Computed values

NaCu2TaSe4 [I-42m, No. 121]; vdW-DF-cx; cell volume per atom: 22.9 Å3/atom
Ta2NbI7 [I4/mmm]; HSE06; calculated minimum direct energy gap: 0.55 eV